[PBE0-D3(BJ)] the gas-phase reaction Pt(vtms)(CO)3 → Pt(CO)3 + SiMe3(vinyl), vtms: vinyltrimethylsilane: shortest Pt-C distance to the leaving ligand in the reactant = 2.313 Å, longest Pt-C distance to the leaving ligand in the reactant = 2.342 Å, total Wiberg-Mayer bond order to the leaving ligand = 0.51, Bader charge on the leaving ligand in the reactant = 0.06 e, electronic dissociation energy to unrelaxed fragments = 131 kJ/mol